Computed values

Calculations on orthorhombic PdCu2Ga3 [Pmc2_1] with DFT (r2SCAN) yield a ρ × λ (worst axis) of 19.7 ×10⁻¹⁶ Ω m².

Calculations on orthorhombic BiInSn2Se5 [Cmc2_1] with r2SCAN+rVV10 yield a hydrostatic pressure coefficient of the energy gap of -68.7 meV/GPa, a theoretical derivative of the band gap with respect to ln V of 1.75 eV, a theoretical logarithmic volume derivative of the minimum direct bandgap of 1.64 eV and a K of 25.5 GPa.

Calculations on rhombohedral InGaO3 [R-3] with hybrid DFT (HSE06) yield a theoretical min. direct gap of 3.58 eV and a theoretical Eg^SOC of 3.42 eV. As measured, InGaO3 (β-Ga2O3 type, C2/m) has a band gap of 3.3 eV (approximate).

With DFT (r2SCAN), we obtain for tetragonal PrVO4 (praseodymium orthovanadate) [I4_1/amd] (remark: 4f levels left out) a hydrostatic pressure coefficient of the energy gap of 9.0 meV/GPa, a theoretical derivative of the band gap with respect to ln V of -1.09 eV, a theoretical logarithmic volume derivative of the minimum direct bandgap of -1.09 eV and a K of 121 GPa.

With DFT (r2SCAN), we obtain for monoclinic Au8Sn2Si [C2/m] an interband imaginary permittivity ε″ at 0.5 eV of 125, an interband imaginary permittivity ε″ at 0.75 eV of 82, an interband imaginary permittivity ε″ at 1 eV of 58, an interband imaginary permittivity ε″ at 1.25 eV of 35, an interband imaginary permittivity ε″ at 1.5 eV of 26 and an interband imaginary permittivity ε″ at 2 eV of 17.

Calculations on YPdPb [P-62m] with DFT (r2SCAN) yield a ΔEf of -0.8 eV per atom.

Calculations on monoclinic Y4N2Te2S [C2/m] with DFT (r2SCAN) yield an effective hole mass parallel to b of 0.18 mₑ, an effective mass of holes at 6° to the a-axis of 0.82 mₑ and a hole effective mass at 6 degrees from the direction perpendicular to the ab plane of 2.6 mₑ.

With r2SCAN+U, we obtain for rhombohedral Pr3Mn2Sb3O14 [R-3m] an average Bader charge of Pr of 2.26 e, an average Bader charge of Mn of 1.55 e, an average Bader charge of Sb of 3.07 e and an average Bader charge of O of -1.36 e.

Calculations on YNb2O6 [C2/m] with DFT (r2SCAN) yield a C11 of 214 GPa, a C12 of 102 GPa, a C13 of 98.6 GPa, a C22 of 282 GPa, a C23 of 81.7 GPa and a C33 of 174 GPa.

Calculations on monoclinic Ta4BTe5 [C2/m] with DFT (r2SCAN) yield a bulk elastic modulus of 55 GPa.

With DFT (r2SCAN), we obtain for orthorhombic La3CO2 [Immm] an average Bader volume per La atom of 20.8 Å^3, an average Bader volume per C atom of 18.9 Å^3 and an average Bader volume per O atom of 14.5 Å^3.

With DFT (r2SCAN), we obtain for BiNiTe [Pmn21] an unsigned quadrupole coupling constant (QCC) of Ni of 7.40 MHz, a highest NQR transition frequency for Ni of 3.70 MHz, a principal component of the electric field gradient at the tellurium site of 13.2 ×10²¹ V/m² and a (Vxx − Vyy)/Vzz at the Te site of 0.86.

With DFT (r2SCAN), we obtain for tavorite LiMg(SO4)F an average Bader charge of Li of 0.92 e, an average Bader charge of Mg of 1.79 e, an average Bader charge of S of 4.12 e, an average Bader charge of O of -1.48 e and an average Bader charge of F of -0.90 e.

Calculations on orthorhombic LiNb3O8 (lithium triniobate) [Cmcm] with DFT (r2SCAN) yield an average Bader volume per Li atom of 3.6 Å^3, an average Bader volume per Nb atom of 9.7 Å^3 and an average Bader volume per O atom of 16.3 Å^3.

With r2SCAN shifted to the HSE06 gap, we obtain for K2BaPuF8 [I-4m2] a static refractive index n(0) of 1.49, a high-frequency dielectric constant ε∞ of 2.22, a real refractive index (589 nm) of 1.50, a birefringence in the long-wavelength limit of 0.009, an optical birefringence at 589 nm of 0.009 and a V-number of 74.

With r2SCAN+rVV10, we obtain for tetragonal Ba4LaS5 [I4/m] an interband imaginary permittivity ε″ at 0.5 eV of 1.8, an interband imaginary permittivity ε″ at 0.75 eV of 0.61, an interband imaginary permittivity ε″ at 1 eV of 0.26, an interband imaginary permittivity ε″ at 1.25 eV of 0.36, an interband imaginary permittivity ε″ at 1.5 eV of 0.88 and an interband imaginary permittivity ε″ at 2 eV of 0.12.

Calculations on tetragonal ScNi4P2 [P4_2/mnm] with DFT (r2SCAN) yield an average Bader volume per Sc atom of 10.1 Å^3, an average Bader volume per Ni atom of 11.0 Å^3 and an average Bader volume per P atom of 15.1 Å^3.

Calculations on orthorhombic MgSn2O2(PO4)2 [Fdd2] with DFT (r2SCAN) yield an electron effective mass of 0.45 mₑ.

Calculations on monoclinic C19H13BrO2 [P2_1] with r2SCAN+rVV10 yield a dNN(C–H) of 1.08 Å, a dNN(C–O) of 1.21 Å, a shortest C–C distance of 1.37 Å and a dNN(C–Br) of 1.96 Å.

With DFT (r2SCAN), we obtain for Ca2Ta2O7 [C2/m] a principal component of the electric field gradient at the calcium site of -1.76 ×10²¹ V/m², a (Vxx − Vyy)/Vzz at the Ca site of 0.72, an unsigned quadrupole coupling constant (QCC) of Ca of 1.74 MHz, a highest NQR transition frequency for Ca of 0.352 MHz, a principal component of the electric field gradient at the tantalum site of 11.3 ×10²¹ V/m² and a (Vxx − Vyy)/Vzz at the Ta site of 0.53.

Calculations on hemimorphite (Zn4Si2O7(OH)2·H2O) with r2SCAN shifted to the HSE06 gap yield a photon energy hν at the 1 per micron onset of direct absorption of 5.50 eV, a theoretical onset energy in excess of the band gap Eg of 0.27 eV, a photon energy hν at the 10 per micron onset of direct absorption of 6.49 eV, a direct absorption coefficient at 589 nm of 0.00 per μm and a η_max of an ideal 0.5 μm thick solar cell (direct transitions only) of 0.0 %.

Calculations on monoclinic Ca2MnVO7 [Cm] with r2SCAN+U yield a valence-band separation Ev1 − Ev2 within the VBM spin channel of 0.05 eV.

Calculations on Pb2AsI [R-3m] with r2SCAN+rVV10 yield a theoretical band gap of 0.0 eV.

With DFT (r2SCAN), we obtain for rhombohedral Sc6TeO12 [R-3] a C11 of 279 GPa, a C12 of 137 GPa, a C13 of 115 GPa, a C33 of 312 GPa, a C44 of 103 GPa and a C14 of -19.0 GPa.

With r2SCAN+rVV10, we obtain for BaSrMgSe3 [Pnma] a density of states effective mass for electrons of 0.46 mₑ, a NC (300 K) of 7.9e+18 cm⁻³, an energy separation to the next conduction band of 0.20 eV, an effective mass (holes) of 1.1 mₑ, a hole density-of-states effective mass of 1.1 mₑ and an effective DOS Nv (T = 300 K) of 3.1e+19 cm⁻³.

Calculations on Cs3Ag2Br7 [I4/mmm] with r2SCAN+rVV10 yield an electronic density of states at the Fermi level N(EF) of 0.19 per eV per atom.

Calculations on tetragonal TlBr2 [I4_1/a] with hybrid DFT (HSE06) yield a theoretical band gap of 2.4 eV.

Calculations on rhombohedral GdI [R-3m] with r2SCAN+rVV10 yield a volume magnetization μ0M of 1.29 T and a spin polarization of the density of states at the Fermi level of -57 %.

With r2SCAN with spin–orbit coupling, we obtain for tetragonal Rb2HgSeBr6 [I4/mmm] a valence-band spin splitting of 0.00 meV, an α (VB spin splitting) of 0.00 eV Å, a spin-orbit-induced spin splitting in the conduction band of 0.00 meV and a linear spin-splitting coefficient of the conduction band of 0.00 eV Å.

With DFT (r2SCAN), we obtain for tetragonal La3NbPd12 [P4/mmm] a dNN(Nb–Pd) of 2.74 Å, a shortest Pd–Pd distance of 2.74 Å and a dNN(La–Pd) of 2.92 Å.

Calculations on monoclinic BaLaSb2Se6 [P2_1/c] with r2SCAN+rVV10 yield an electron effective mass of 0.52 mₑ.

With DFT (r2SCAN), we obtain for Tb3Zn11 [Immm] a real relative permittivity (n² − k²) at 633 nm of -9.0 and an imaginary dielectric function ε2(633 nm) of 21.